crystal	space group	theory	peak n-type ZT at 600 K with the lattice thermal conductivity scaled from 300 K
Cu₃TaTe₄	Fmm2, #42	derived from AMSET without the carriers' screening of phonons (r²SCAN's bands fitted to HSE06's, with spin-orbit coupling), and from the phonons' Boltzmann equation (r²SCAN)	1.01